Sc2FeRuCo4C2 (space group I4/mmm); DFT (PBEsol); energy of mixing from ScRuCo2C and ScFeCo2C in the P4/mmm structure 1.982 meV/atom; Poisson's ratio (Hill average) 0.277; longitudinal speed of sound in a polycrystal 7.285 km/s; transverse speed of sound in a polycrystal 4.045 km/s; elastic Debye temperature 601.0 K